{"compound": "TS1 for Sn–O cleavage by HCl in the SnO2 cluster model SnF3-OSn(OH)3 in aqueous solution", "system": "3 further explicit waters, etchant at 1 mol/L, its parts already together, a path on which the metal first binds the new group; at this point: Sn-Cl forms", "method": "B3LYP-D4/C-PCM", "d(Sn–O) for the bond to the leaving group [angstrom]": 2.097, "imaginary-mode frequency νi (magnitude) [1/cm]": 70, "Sn-Cl distance (forming bond) [angstrom]": 3.496, "angle between the forming bond and the leaving-group bond [deg]": 70}
{"compound": "protonolysis reaction Sn(CH3)4(g) + CH3CH2OH(g) → Sn(CH3CH2O)(CH3)3(g) + CH4(g)", "method": "ωB97X-D3(BJ)", "d(Sn–O) of the new bond in the first product [angstrom]": 1.98, "Mayer bond order of the new Sn-O bond in the first product": 0.82, "charge on Sn in the first product from Hirshfeld population analysis [e]": 0.58, "distance between the newly bonded H and C atoms in the second product [angstrom]": 1.10, "MBO of the newly formed H–C bond in product 2": 1.00}
{"compound": "second intermediate in the aqueous cleavage of the Sn-O bond of Sn(OH)3-OSi(OH)3 (a cluster model of a silicate of Sn) by HF2⁻", "system": "3 further explicit waters, etchant at 1 mol/L, a path on which the metal first binds the new group; at this point: with the bond whole and a new group other than water on the metal", "method": "B3LYP-D4/C-PCM", "d(Sn–O) for the bond to the leaving group [angstrom]": 2.263}